First-principles data

Formula	Case	Theory	Remark	D_0 [eV]
the gas-phase dissociation GeClI3 → GeClI2 + I	-	ωB97M-V//ωB97X-D3(BJ)	not checked against measurements	2.26
gas-phase dissociation SnMe3Et → SnMe2Et + CH3	-	PBE0-D3(BJ)//ωB97X-D3(BJ)	not checked against measurements	2.88
dissociation of RuO2H2 into Ru(O)H2 and O in the gas phase	-	B2GP-PLYP-D3(BJ)//ωB97X-D3(BJ)	not checked against measurements	5.82
vapor-phase RhH(PF3)3 splitting into neutral RhH(PF3)2 and PF3 fragments	-	PBE0-D3(BJ)//ωB97X-D3(BJ)	not checked against measurements	1.79
vapor-phase InH2(AsH3) splitting into neutral InH2 and AsH3 fragments	-	CCSD(T)//ωB97X-D3(BJ)	not checked against measurements	0.25
dissociation of H2CN into CH2 and N in the gas phase	parent molecule: methaniminyl radical	PBE0-D3(BJ)//ωB97X-D3(BJ)	not checked against measurements	6.43
the gas-phase dissociation BCl3(thf) → BCl2(thf) + Cl	thf: tetrahydrofuran	ωB97M-V//ωB97X-D3(BJ)	not checked against measurements	5.13
gas-phase BBr homolysis to B and Br	-	PBE0-D3(BJ)//ωB97X-D3(BJ)	not checked against measurements	4.41
gas-phase dissociation Ni(MeCp)(allyl) → Ni(MeCp) + allyl	-	r2SCAN-D4//ωB97X-D3(BJ)	not checked against measurements	3.57
the gas-phase dissociation PdBr2 → PdBr + Br	-	r2SCAN-D4//ωB97X-D3(BJ)	not checked against measurements	2.18
gas-phase dissociation SnMe(CF3) → Sn(CF3) + CH3	-	B2GP-PLYP-D3(BJ)//ωB97X-D3(BJ)	not checked against measurements	2.37
gas-phase dissociation AlCl2(NMe2) → AlCl(NMe2) + Cl	-	ωB97M-V//ωB97X-D3(BJ)	not checked against measurements	5.20
vapor-phase GaH3(C2H4) splitting into neutral GaH3 and C2H4 fragments	-	CCSD(T)//ωB97X-D3(BJ)	not checked against measurements	0.32
dissociation of CH2FCHF2 into CHF2CHF and H in the gas phase	parent molecule: 1,1,2-trifluoroethane	ωB97M-V//ωB97X-D3(BJ)	not checked against measurements	4.27
the gas-phase dissociation Si(OMe)3(StBu) → Si(OMe)3 + StBu	-	B2GP-PLYP-D3(BJ)//ωB97X-D3(BJ)	not checked against measurements	4.03
vapor-phase Mo(CO)4(N2) splitting into neutral Mo(CO)3(N2) and CO fragments	-	ωB97M-V//ωB97X-D3(BJ)	not checked against measurements	1.48